compound & space group & case & functional & remark & formation energy [eV] \\
\hline
Ga$_{3}$N$_{2}$P & R3 & neutral N vacancy (site 2 of 2), 24 atoms per supercell, pure elements as reference & GGA-PBEsol & - & 1.92 \\
Fe4RhPt & F-43m & neutral Fe-on-Pt antisite, 24-atom cell, from the pure elements & SOGGA11 & doubtful: it includes the strain energy of another functional's geometry & 0.83 \\
InGa2Al3As6 & Pmm2 & neutral As vacancy (next to 2 Ga and 2 In), 24-atom cell, from the pure elements & SOGGA & - & 2.39 \\
Tl$_{2}$Cu$_{2}$ZrS$_{4}$ & C2/m & neutral S vacancy (3-fold site), 27 atoms per supercell, pure elements as reference & DFT-LDA & doubtful: it includes the strain energy of another functional's geometry & 3.37 \\
Ti$_{7}$Nb$_{3}$Ga$_{3}$Sb$_{3}$ & P$\bar{6}$2m & neutral Ti vacancy (15-fold site), 32 atoms per supercell, pure elements as reference & r²SCAN+SOC & doubtful: it includes the strain energy of another functional's geometry & 1.63 \\
Y$_{8}$Ge$_{5}$Te & I$\bar{4}$ & neutral Y-on-Ge antisite (site 1 of 2), 28 atoms per supercell, pure elements as reference & r²SCAN+SOC & doubtful: it includes the strain energy of another functional's geometry & 4.89 \\
InGa4P2As3 & I-4m2 & neutral Li interstitial, 50-atom cell, from the pure elements & r²SCAN & doubtful & 0.25 \\
ordered Ge$_{0.9}$Si$_{0.1}$ & I$\bar{4}$ & neutral H interstitial, 40-site supercell, μ_Si at the Si-rich limit & SevenNet-l3i5 (machine-learned potential) & - & 0.79 \\